formula	space group	functional	bulk modulus [GPa]
Sc2PBi	P63/mmc, No. 194	GGA-PBEsol	82